W (space group Pm-3n), Y on W's site, the lowest of the inequivalent sites by optB86b-vdW on r²SCAN geometries (remark: not checked against measurements) → dissolution energy of Y, referenced to bulk Y 2.21 eV
a-Ga<sub>2</sub>O<sub>3</sub>, O atom (bonded to 3 Ga; 2.38 Å from the defect) at an O vacancy holding one H (charge -1; as H on metal; the missing O was bonded to 3 Ga; nearest metals Ga at 1.5 Å, Ga at 1.7 Å, Ga at 2.0 Å, Ga at 3.1 Å and Ga at 3.3 Å) by r2SCAN meta-GGA (remark: such values missed their lab check; a learned potential made the glass; metals trap two of the electrons) → C_Q (e²qQ/h) of ¹⁷O 5.48 MHz, quadrupolar asymmetry parameter η<sub>Q</sub> 0.46
interstitial H near the Ge(001)/Al<sub>2</sub>O<sub>3</sub> interface, 5.8 Å into the amorphous Al2O3 from interface 2, the lower (001) face of Ge against Al2O3, bonded to 1 O at charge +1, bonded to 2 Al at charge -1 by TASK (remark: one site in one model; shallow levels aren't counted; includes a wider rearrangement of the stack) → charge state stable for all Fermi levels in the Ge band gap 1 e
uncharged 180° domain wall in an SnS-type monolayer of Ge2STe (Ge and S above, Ge and Te below), started on a row with a lower metal, two walls per 10 cells by DFT (PBEsol) (remark: not checked against measurements; the wall may be at a saddle, and functionals differ widely) → domain-wall energy per unit length (negative when stripes are favoured) 56.35 meV/Å, wall width (steepest-slope definition, between rows) 4.5 Å, peak polar displacement between the walls normalised to that of the uniformly polarised layer 0.98
MoCl<sub>4</sub>* dissociation into MoCl<sub>3</sub>* and Cl* on the Si-terminated (112) surface of tetragonal MoSi<sub>2</sub> with 5.6 preadsorbed I atoms per nm², 1.24 nm² cell by RPBE//rev-vdW-DF2 (remark: the barrier may be too high, as the path starts above the reactants' lowest state; the saddle has no imaginary mode on a rigid slab; the surface itself rearranges; the layer rearranges into a higher form than its reference, and a lower one may exist; the search may have missed a lower arrangement of the layer) → E<sub>a</sub>,app (from the gas-phase reactant) 3.11 eV, difference in gas-referenced transition-state energy between the covered and clean surfaces (covered − clean) 4.32 eV
near-interface Ga vacancy in a pseudomorphic In<sub>0.5</sub>Ga<sub>0.5</sub>As/InP(001) heterostructure, 8.1 Å into the In0.5Ga0.5As from interface 1, at a site bonded to 4 As by r2SCAN meta-GGA (remark: one site in one model; shallow levels aren't counted; the defect moves or rebonds away from this site) → stable charge state across the In<sub>0.5</sub>Ga<sub>0.5</sub>As band gap 1 e
Ge (germanium) (space group Fd-3m), periodically ordered alloy containing 1 Mg_Ge per 16 Ge lattice sites, neutral Ge15Mg cell of symmetry F-43m, in tension along [111], other stresses relaxed by DFT (PBEsol) → true tensile stress σ at ε = 15% 10.1 GPa, true tensile stress σ at ε = 16.2% 10.4 GPa, true tensile stress σ at ε = 17.5% 10.4 GPa, true tensile stress σ at ε = 20% 10.4 GPa, true tensile stress σ at ε = 22.5% 10.2 GPa, true tensile stress σ at ε = 25% 9.09 GPa
h-boron nitride (space group P6<sub>3</sub>/mmc), V<sub>B</sub>-C<sub>N</sub> associate, at the measured lattice, charge -1, spin 1/2, about C1 symmetry, nucleus: C with 2 B at 1.56 to 1.69 Å and 1 N at 1.59 Å, part of the defect and with the most spin by HSE06 hybrid DFT (remark: a lower, rearranged state exists) → principal ¹³C hyperfine coupling constant of smallest magnitude 15.9 MHz, A(¹³C) principal value (second largest in magnitude) 17.1 MHz, largest-magnitude principal value of the ¹³C hyperfine tensor 190 MHz, core contribution to A<sub>iso</sub>(¹³C) -66.4 MHz